## Ba2Pd6SiSb [R-3m, rhombohedral]
DFT-r2SCAN results
quadrupole coupling size (Sb): 58.7 MHz
highest NQR line (Sb): 17.6 MHz

## C10H8I2N2Pd [C2/c]
r²SCAN+rVV10 results
quadrupole coupling size (I): 1056 MHz
highest NQR line (I): 316 MHz

## In6Ga2Bi [C2/m, monoclinic]
DFT-r2SCAN results
quadrupole coupling size (Bi): 307 MHz
highest NQR line (Bi): 47.8 MHz

## CrPd4 [I4/m, tetragonal]
DFT-r2SCAN results
quadrupole coupling size (Pd): 44.4 MHz
highest NQR line (Pd): 12.1 MHz

## CsRb2Ca2F7 [I4/mmm, tetragonal]
DFT-r2SCAN results
quadrupole coupling size (Rb): 11.3 MHz
highest NQR line (Rb): 5.63 MHz
field gradient Vzz (Ca): -0.097 ×10²¹ V/m²
field gradient's asymmetry (Ca): 0.00
quadrupole coupling size (Ca): 0.096 MHz
highest NQR line (Ca): 0.021 MHz

## HfTa2N [P4/nmm]
DFT-r2SCAN results
quadrupole coupling size (N): 1.14 MHz
highest NQR line (N): 0.854 MHz

## La2ZrCo9 [R-3m]
DFT-r2SCAN results
quadrupole coupling size (Zr): 33.1 MHz
highest NQR line (Zr): 9.93 MHz

## Ru2CuZn9 [P4/mmm, tetragonal]
DFT-r2SCAN results
quadrupole coupling size (Cu): 1.84 MHz
highest NQR line (Cu): 0.920 MHz